Calculations on the initial uptake of RuO4 after the inhibitor ethanol (100 Pa; a full layer wherever it stays) on bare TiN(100) compared with a-Si3N4 terminated by 4.3 NH2 and 4.3 NH groups per nm² (precursor supplied at 10 Pa) with transition-state theory on rev-vdW-DF2//r²SCAN+rVV10 (no better than guessing on published processes) (remark: this method missed its lab check on sticking probabilities; first steps on ideal surfaces, not a film's selectivity; one patch of a glass that a learned potential made; the slab has a lower form; this approach missed its lab check on selectivity; uptake on Si3N4 is rough; uptake on TiN(100) is rough) yield a log10 of the uptake rate on TiN(100) over that on Si3N4 (150 °C) of 9.5 and a log10 of the uptake rate on TiN(100) over that on Si3N4 (250 °C) of 9.0.